Calculated properties

thermal ALD of Cu on Cu(111) from Cu(hfac)2, then CH3CH2I, then H2, doses: 10 Pa for 2 s then 100 Pa for 10 s then 100 Pa for 10 s, with 5 s purges, hfac: hexafluoroacetylacetonate by a mean-field microkinetic model on optB88-vdW//rev-vdW-DF2 (worse than guessing on published processes) (remark: this model missed its lab check; the precursor already loosens a ligand as it lands; the model has no sink for the precursor's carbon, so any that stays limits growth; self-limited growth, with solid C favoured) -> net GPC (Cu, 300 °C) 0.49 atoms/nm²
thermal ALD of CuAl2 on Al-terminated θ-CuAl2(001) from [CuI]3, then AlH(CH3)2, doses: 10 Pa for 2 s then 100 Pa for 10 s, with 5 s purges by a mean-field microkinetic model on rev-vdW-DF2 (worse than guessing on published processes) (remark: this model missed its lab check; growth may be false or begin too cold, as the functionals may put it too far downhill; growth from the precursor alone may be false; saturation is unsure, as dense layers rebuild the surface; unlimited, CVD-like growth from an endless supply of gas, off the film's composition, with solid C favoured; the co-reactant alone keeps depositing its own metal) -> net GPC (Cu, 300 °C) 39 atoms/nm²